Simulation summary

crystal  space group  system  functional  remark  result
PtFe₄ (100)  I4/m  -  r²SCAN  -  r2SCAN molecular adsorption energy of N₂ -0.53 eV
Hf₅Si₃ (0001)  P6₃/mcm  -  the study of adsorption in BEEF-vdW (on RPBE's structures)  -  BEEF-vdW error estimate for E_ads(H) 0.09 eV
ZnSc2O4  Fd-3m  -  HSE06  -  ΔE_f -3.08 eV per atom
wurtzite-derived TiZnN₂ (100)  -  -  G₀W₀@r²SCAN, with the vacuum from r²SCAN  -  G0W0 electron affinity 1.90 eV; IP (G0W0, most stable surface) 5.51 eV
CrNb7Si8O32  I-42m  -  r²SCAN  -  ΔE_f -2.79 eV per atom
Tl₅Th₃  Cmcm  -  r²SCAN  -  volume per atom 28.5 Å^3/atom
CuPt-ordered InSb₀.₅As₀.₅ (11-26)  -  -  r²SCAN+rVV10  -  γ_surf 0.65 J m-2
Au₂Ca₅ (11-1)  C2/c  -  r²SCAN  -  γ_surf 0.62 J m-2
ordered CdSnSb₁.₅As₀.₅ (11-1)  C2  -  r²SCAN  -  r2SCAN molecular adsorption energy of H₂O -0.58 eV
Cu3ZnV4O14  P1  (01-1) surface  r²SCAN+U  -  H adsorption energy at an anion site -1.04 eV
TbTeBr  Pmmn  -  HSE06  4f levels left out  computed smallest direct band-gap energy E_g,dir 2.06 eV; computed SOC-corrected band gap 1.76 eV
NiCu3  Pm-3m  (111) surface, no spin  r²SCAN  -  E_vac − E_F 4.89 eV